Simulation summary

r²SCAN+SOC + Boltzmann transport with a constant mean free path run on caesium-I, geometry optimized at the r²SCAN level (remark: not checked against measurements) finished: orbital MR (B ⊥ I, Bλ = 100 T nm, three-axis average) = 0.010 %, orbital MR (B ⊥ I, Bλ = 1000 T nm, three-axis average) = 0.34 %, longitudinal orbital MR ratio [ρ(B) − ρ(0)]/ρ(0) at Bℓ = 100 T nm, three-axis mean = 0.007 %, longitudinal orbital MR ratio [ρ(B) − ρ(0)]/ρ(0) at Bℓ = 1000 T nm, three-axis mean = 0.22 %
PBEsol + Boltzmann transport with a constant mean free path run on orthorhombic HfGa (Pbcm, No. 57), r2SCAN-optimized geometry, lattice parameters a > b > c (remark: not checked against measurements) finished: orbital MR (B ⊥ I, Bλ = 100 T nm, three-axis average) = 2.8 %, orbital MR (B ⊥ I, Bλ = 1000 T nm, three-axis average) = 62 %, longitudinal orbital MR ratio [ρ(B) − ρ(0)]/ρ(0) at Bℓ = 100 T nm, three-axis mean = 1.2 %, longitudinal orbital MR ratio [ρ(B) − ρ(0)]/ρ(0) at Bℓ = 1000 T nm, three-axis mean = 16 %
HSE06 + Boltzmann transport with a constant mean free path run on kingstonite (Rh₃S₄), at the r2SCAN equilibrium geometry, lattice constants ordered c < a < b (remark: not checked against measurements) finished: orbital MR (B ⊥ I, Bλ = 100 T nm, three-axis average) = 0.53 %, orbital MR (B ⊥ I, Bλ = 1000 T nm, three-axis average) = 23 %, longitudinal orbital MR ratio [ρ(B) − ρ(0)]/ρ(0) at Bℓ = 100 T nm, three-axis mean = 0.33 %, longitudinal orbital MR ratio [ρ(B) − ρ(0)]/ρ(0) at Bℓ = 1000 T nm, three-axis mean = 16 %
r²SCAN + Boltzmann transport with a constant mean free path run on NaTl-type LiGa, geometry optimized at the r²SCAN level (remark: not checked against measurements) finished: orbital MR (B ⊥ I, Bλ = 100 T nm, three-axis average) = 6.7 %, orbital MR (B ⊥ I, Bλ = 1000 T nm, three-axis average) = 200 %, longitudinal orbital MR ratio [ρ(B) − ρ(0)]/ρ(0) at Bℓ = 100 T nm, three-axis mean = 4.1 %, longitudinal orbital MR ratio [ρ(B) − ρ(0)]/ρ(0) at Bℓ = 1000 T nm, three-axis mean = 76 %
r²SCAN+SOC + Boltzmann transport with a constant mean free path run on tetragonal La₂InGe₂ (P4/mbm, No. 127), geometry optimized at the r²SCAN level (remark: not checked against measurements) finished: orbital MR (B ⊥ I, Bλ = 100 T nm, three-axis average) = 3.5 %, orbital MR (B ⊥ I, Bλ = 1000 T nm, three-axis average) = 70 %, longitudinal orbital MR ratio [ρ(B) − ρ(0)]/ρ(0) at Bℓ = 100 T nm, three-axis mean = 0.58 %, longitudinal orbital MR ratio [ρ(B) − ρ(0)]/ρ(0) at Bℓ = 1000 T nm, three-axis mean = 9.9 %
PBEsol + Boltzmann transport with a constant mean free path run on ScRu3C (Pm-3m), r2SCAN structure (remark: not checked against measurements) finished: orbital MR (B ⊥ I, Bλ = 100 T nm, three-axis average) = 1.4 %, orbital MR (B ⊥ I, Bλ = 1000 T nm, three-axis average) = 33 %, longitudinal orbital MR ratio [ρ(B) − ρ(0)]/ρ(0) at Bℓ = 100 T nm, three-axis mean = 0.56 %, longitudinal orbital MR ratio [ρ(B) − ρ(0)]/ρ(0) at Bℓ = 1000 T nm, three-axis mean = 4.1 %
r²SCAN+SOC + Boltzmann transport with a constant mean free path run on hexagonal Zr₅Al₄ (P6₃/mcm, No. 193), geometry optimized at the r²SCAN level (remark: not checked against measurements) finished: orbital MR (B ⊥ I, Bλ = 100 T nm, three-axis average) = 3.3 %, orbital MR (B ⊥ I, Bλ = 1000 T nm, three-axis average) = 54 %, longitudinal orbital MR ratio [ρ(B) − ρ(0)]/ρ(0) at Bℓ = 100 T nm, three-axis mean = 1.4 %, longitudinal orbital MR ratio [ρ(B) − ρ(0)]/ρ(0) at Bℓ = 1000 T nm, three-axis mean = 17 %
HSE06 + Boltzmann transport with a constant mean free path run on Y3Ru (Pnma), r2SCAN structure, axes c < a < b (remark: not checked against measurements) finished: orbital MR (B ⊥ I, Bλ = 100 T nm, three-axis average) = 5.0 %, orbital MR (B ⊥ I, Bλ = 1000 T nm, three-axis average) = 110 %, longitudinal orbital MR ratio [ρ(B) − ρ(0)]/ρ(0) at Bℓ = 100 T nm, three-axis mean = 3.0 %, longitudinal orbital MR ratio [ρ(B) − ρ(0)]/ρ(0) at Bℓ = 1000 T nm, three-axis mean = 48 %
r²SCAN + Boltzmann transport with a constant mean free path run on tetragonal SrAu₂Ge₂ (I4/mmm, No. 139), geometry optimized at the r²SCAN level (remark: not checked against measurements) finished: orbital MR (B ⊥ I, Bλ = 100 T nm, three-axis average) = 1.2 %, orbital MR (B ⊥ I, Bλ = 1000 T nm, three-axis average) = 27 %, longitudinal orbital MR ratio [ρ(B) − ρ(0)]/ρ(0) at Bℓ = 100 T nm, three-axis mean = 0.25 %, longitudinal orbital MR ratio [ρ(B) − ρ(0)]/ρ(0) at Bℓ = 1000 T nm, three-axis mean = 7.5 %
HSE06 + Boltzmann transport with a constant mean free path run on B33 TiNi (Cmcm), r2SCAN structure, axes a < c < b (remark: not checked against measurements) finished: orbital MR (B ⊥ I, Bλ = 100 T nm, three-axis average) = 1.1 %, orbital MR (B ⊥ I, Bλ = 1000 T nm, three-axis average) = 33 %, longitudinal orbital MR ratio [ρ(B) − ρ(0)]/ρ(0) at Bℓ = 100 T nm, three-axis mean = 0.48 %, longitudinal orbital MR ratio [ρ(B) − ρ(0)]/ρ(0) at Bℓ = 1000 T nm, three-axis mean = 7.6 %
r²SCAN + Boltzmann transport with a constant mean free path run on tetragonal ZrIn₃ (I4/mmm, No. 139), geometry optimized at the r²SCAN level (remark: not checked against measurements) finished: orbital MR (B ⊥ I, Bλ = 100 T nm, three-axis average) = 1.6 %, orbital MR (B ⊥ I, Bλ = 1000 T nm, three-axis average) = 48 %, longitudinal orbital MR ratio [ρ(B) − ρ(0)]/ρ(0) at Bℓ = 100 T nm, three-axis mean = 1.0 %, longitudinal orbital MR ratio [ρ(B) − ρ(0)]/ρ(0) at Bℓ = 1000 T nm, three-axis mean = 26 %
r²SCAN+SOC + Boltzmann transport with a constant mean free path run on B2 YAu, geometry optimized at the r²SCAN level (remark: not checked against measurements) finished: orbital MR (B ⊥ I, Bλ = 100 T nm, three-axis average) = 0.37 %, orbital MR (B ⊥ I, Bλ = 1000 T nm, three-axis average) = 15 %, longitudinal orbital MR ratio [ρ(B) − ρ(0)]/ρ(0) at Bℓ = 100 T nm, three-axis mean = 0.091 %, longitudinal orbital MR ratio [ρ(B) − ρ(0)]/ρ(0) at Bℓ = 1000 T nm, three-axis mean = 2.5 %